At the DFT-r2SCAN level, rhombohedral NaAlNb(PO$_{4}$)$_{3}$ [R3c] shows a density of states effective mass for electrons of 6.2 mₑ, a CB effective density of states at room temperature of 3.9e+20 cm⁻³, a ΔE to next CB of 0.05 eV, a m$_{h}$* of 2.1 mₑ, a DOS effective mass m*$_{DOS}$ (holes) of 2.3 mₑ and a N$_{V}$ (300 K) of 8.6e+19 cm⁻³. At the DFT-r2SCAN level, FrPdF5 [Imma] shows a density of states effective mass for electrons of 5.1 mₑ, a CB effective density of states at room temperature of 2.9e+20 cm⁻³, a ΔE to next CB of 1.93 eV, a m$_{h}$* of 8.3 mₑ, a DOS effective mass m*$_{DOS}$ (holes) of 10 mₑ and a N$_{V}$ (300 K) of 8.2e+20 cm⁻³. At the r2SCAN+U level, PtCrSbO6 [P42nm] shows a density of states effective mass for electrons of 2.8 mₑ, a CB effective density of states at room temperature of 1.2e+20 cm⁻³, a CB1–CB2 separation within the CBM spin channel of 0.00 eV, a m$_{h}$* of 7.5 mₑ, a DOS effective mass m*$_{DOS}$ (holes) of 13 mₑ and a N$_{V}$ (300 K) of 1.2e+21 cm⁻³. According to DFT-r2SCAN, CaLa2HfO6 [R3] has a density of states effective mass for electrons of 5.7 mₑ, a CB effective density of states at room temperature of 3.4e+20 cm⁻³, a ΔE to next CB of 0.09 eV, a m$_{h}$* of 3.3 mₑ, a DOS effective mass m*$_{DOS}$ (holes) of 12 mₑ and a N$_{V}$ (300 K) of 1.1e+21 cm⁻³.